First-principles data

Task: estimate the LDA+U result for Ti_{Na}^{0} in trigonal Na2TiF6 (sodium hexafluorotitanate) [P-31m] (27-atom cell).
Answer: calculated widest gap near the Fermi level 3.846 eV and calculated gap between filled and empty levels 0.000 eV